DFT results

hydroxylated monoclinic HfO2(-111), with 2.3 terminal OH and 2.3 bridging OH per nm², reaction O-[C3H9Si]* + MoCl5 → O-MoCl4* + [C3H9Si]Cl at a full inhibitor layer of (dimethylamino)trimethylsilane (bound by SiMe3(NMe2) + H* → SiC3H9* + C2H7N; 3.1 per nm²), less one molecule per cell,, 1.31 nm² cell
functional: optB88-vdW//r2SCAN+rVV10
remark: not checked against measurements; other bonds change too; the reference layer relaxed to a lower form
transition-state energy relative to the separated reactants: -0.46 eV
activation energy E_a referenced to the adsorbed state: 0.75 eV
reaction energy to the adsorbed products, relative to the separated reactants: -2.21 eV
ΔE_rxn (separated reactants → separated products): -1.76 eV

amorphous WO₃ with an OH density of 4.1 nm⁻², as a model of native W oxide, MoCl5 adsorbed on a full inhibitor layer of acetic acid (bound by AcOH + OH* → C2H3O2* + H2O; 3.4 per nm²), less one molecule per cell,, 1.46 nm² cell
functional: transition-state theory on r2SCAN+rVV10
remark: not checked against measurements; one patch of a glass that a learned potential made; with estimated vibrations
Arrhenius desorption activation energy of the intact molecule at 400 °C: 1.03 eV
log10 of the pre-exponential for desorption of the adsorbed molecule without reaction, in s⁻¹, at 400 °C: 17.6
250 °C rate constant for desorption as the intact molecule, as log10(k/s⁻¹): 7.6
400 °C rate constant for desorption as the intact molecule, as log10(k/s⁻¹): 9.8
550 °C rate constant for desorption as the intact molecule, as log10(k/s⁻¹): 11.2